Calculated properties

crystal  case  functional  remark  segregation energy ΔE$_{seg}$ from a bulk Ru substitutional site (negative if bound) [eV]
(21$\bar{3}$1) twin boundary in hcp Ru with Sn solute  substituted for the most compressed Ru atom, one solute atom per 0.93 nm² of grain boundary  r2SCAN  this method missed its lab check  0.10